When nickel orthosilicate spinel is calculated with B3LYP, the theoretical minimum vertical gap between the valence and conduction bands is 4.75 eV, the mass per unit volume is 5.21 g/cm³ and the energy relative to competing phases is 30 meV atom⁻¹. Experiment gives it a density of 5.35 g/cm³ (spinel, 298 K, X-ray).